Computed values

W3Hf2Ta3C8 in P2/m by HSE06 (remark: doubtful: it includes the strain energy of another functional's geometry) -> formation energy -0.49 eV atom⁻¹
Hg2MnPN4 in Fmm2 by r2SCAN -> Γ-point frequency of the computational cell's topmost phonon branch 853.9 cm^-1, max. atomic spin moment ms 3.498 μ_B